compound  space group  system  functional  remark  result  observed
niobium nickel germanide NbNiGe  F$\bar{4}$3m  cell parameters taken from NbNiSn  DFT-r2SCAN  -  mean nearest-neighbor separation 2.587 Å; average nearest-neighbor distance at the 4-coordinate Ge site 2.587 Å  -
GaAl$_{4}$Sb$_{2}$As$_{3}$  R3m  -  PET-OMat-S (machine-learned potential)  -  B$_{0}$ 55 GPa  -
CaCo2Si2  I4/mmm  +3% uniaxial strain along [110], other dimensions held  DFT-r2SCAN  without LO-TO splitting  highest phonon wavenumber at q = 0 (without LO–TO splitting) 384 cm-1  -
GeSi$_{2}$  I$\bar{4}$m2  -1.2% uniaxial strain parallel to [001]  Tersoff (force field)  -  elastic strain energy 0.952 meV/atom; uniaxial tensile stress (negative in compression) -1.211 GPa  -
MgCd$_{2}$ZnSO$_{3}$  Pm  +0.8% uniaxial strain parallel to [010]  DFT-r2SCAN  -  elastic strain energy 0.262 meV/atom; uniaxial tensile stress (negative in compression) 0.666 GPa  -
Lu$_{2}$B$_{3}$C  Imm2  -  DFT-r2SCAN  -  lowest optical phonon frequency at Γ (imaginary shown as negative) 143.6 cm-1  -
TaNbWMo$_{3}$ intermetallic  Pm  cell parameters taken from TaNbWRu$_{3}$  DFT-PBEsol  -  bulk resistivity at room temperature 4.5 micro-ohm cm  -
tetragonal scheelite BiVO$_{4}$  -  biaxial ε$_{∥}$ = +1%, (001) plane  evGW@r2SCAN  -  computed energy band gap 4.09 eV  -
TaVC  Cm  -  DFT-r2SCAN  -  E$_{form}$ -0.58 eV per atom  -
PbZn$_{3}$Se$_{3}$Te  R3m  -  DFT-HSE06  -  CBM effective mass 0.60 m_0  -
Mg2Hg2ZnSe5  R3m  -  DFT-r2SCAN  -  density 5.636 g/cm³; mean nearest-neighbor separation 2.560 Å; a-axis lattice constant 4.237 Å; lattice parameter c 51.74 Å; average nearest-neighbor distance at the 4-coordinate Se site 2.594 Å  -
BaYO2Cl  P4mm  -  DFT-PBEsol  doubtful: two programs disagree under PBEsol  hole effective mass (harmonic mean over directions) 5.680 m_0  -
KAgF6  R-3m  at 3 GPa  DFT-r2SCAN  doubtful: two programs disagree under PBEsol  (V − V$_{0}$)/V$_{0}$ -9.262 %  -
molybdenum nitride MoN  P6$_{3}$/mmc  +2.4% (10$\bar{1}$0) biaxial strain, out-of-plane dimension fixed  DFT-r2SCAN  -  DOS within ~0.2 eV of E$_{F}$ 0.381 states/eV per atom; elastic strain energy 31.20 meV/atom; mean in-plane stress (negative in compression) 19.64 GPa  -
Ag$_{2}$CdGeSe$_{2}$Te$_{2}$  Fmm2  -  MACE-MPA-0 (machine-learned potential)  -  B$_{0}$ 37 GPa  -
Pt2Cu2Al  I4/mmm  -  DFT-PBEsol  -  B$_{0}$ 203 GPa  -
MgZnO2  Pmn21  -0.8% biaxial strain in the (001) plane  DFT-PBEsol  -  elastic strain energy 0.766 meV/atom; mean in-plane stress (negative in compression) -1.022 GPa  -
TiMo$_{2}$Al$_{9}$ intermetallic  Fmmm  -  BLYP  -  DOS within ~0.4 eV of E$_{F}$ 0.377 states/eV per atom  -
CsBC  P$\bar{6}$m2  -  DFT (LDA)  -  atomic volume 14.2 A^3/atom  -
cadmium zinc selenide Cd$_{2}$ZnSe$_{3}$  Cc  -  DFT-r2SCAN  -  highest Γ-point phonon frequency of the simulation cell 207.2 cm-1  -
Sc$_{2}$SeO  R$\bar{3}$m  -  DFT-HSE06  -  lowest optical phonon frequency at Γ (imaginary shown as negative) 187.2 cm-1  -
HfSn$_{2}$GeO$_{8}$  Cmm2  -  DFT-r2SCAN  -  CBM effective mass 0.29 m_0  -
scandium carbide Sc$_{2}$C  P$\bar{3}$m1  +1% (0001) biaxial strain, out-of-plane dimension fixed  MS-PBEl  -  computed energy band gap 0.00 eV  -
LiMgBN$_{2}$  I$\bar{4}$m2  -  PBEsol on HSE06 bands + spin-orbit coupling  -  direction-averaged μ$_{e}$ at 300 K 152.3 cm2/V·s; ab-plane electron mobility μ$_{e}$ at T = 300 K 165.5 cm2/V·s; c-axis electron mobility μ$_{n}$ (300 K) 125.9 cm2/V·s  -
WIrCuAl3  P2/m  -  DFT-PBEsol  -  DOS within ~0.2 eV of E$_{F}$ 0.577 states/eV per atom; polycrystalline shear modulus in the Voigt-Reuss-Hill approximation 50.99 GPa; E$_{Hill}$ 135.7 GPa; free-carrier plasma energy averaged over all directions 4.064 eV; (ρλ)_avg over directions 14.16 10⁻¹⁶ Ω m²; isotropic Poisson ratio (VRH) 0.331  -
Ir$_{5}$Pt$_{3}$ intermetallic  P4/mmm  -  optB88-vdW  -  atomic volume 15.1 A^3/atom  -
tetragonal YOF  P4/nmm  +4.5% shear strain between [110] and [001]  HSE06+BSE  -  E$_{B}$ of the lowest-lying direct exciton 0.996 eV; energy of the first bright exciton 6.127 eV; refractive index at 589 nm including excitonic effects 1.894  unstrained YOF (tetragonal, P4/nmm): refractive index = 1.728 (at 589 nm, middle principal value)
ordered SrSe$_{0.5}$S$_{2.5}$  P1  -  Hartree-Fock  doubtful: it includes the strain energy of another functional's geometry  alloy formation enthalpy from the Pc parent compounds SrSe$_{3}$ and SrS$_{3}$ 7.087 meV/atom  -
tungsten nitride WN  P6$_{3}$/mmc  -  RPA@r2SCAN  -  E$_{form}$ -0.20 eV per atom  WN (δ, WC-type, P-6m2): formation enthalpy = -24.5 kJ/mol (298 K)
Zr$_{3}$AuZn$_{2}$ intermetallic  P4/mmm  -  DFT-PBEsol  -  density 9.075 g/cm³; mean nearest-neighbor separation 2.865 Å; a-axis lattice constant 3.271 Å; lattice parameter c 10.29 Å; average nearest-neighbor distance at the 8-coordinate Au site 2.936 Å  -
Ba2HgO2Br2  C2/m  -1.2% uniaxial strain along [001]  DFT-HSE06  -  computed energy band gap 4.92 eV  -
Cu$_{2}$MgGeSe$_{4}$  I$\bar{4}$2m  -  PET-MAD-S 1.6 (machine-learned potential)  -  E$_{form}$ -0.58 eV per atom  -